Crystal  Space group  Case  Functional  r2SCAN+U band gap including 4f electrons [eV]
YbGaAl  #164  U: 5, valence: 2  r2SCAN+U, with Yb²⁺ and U = 5 eV  0.00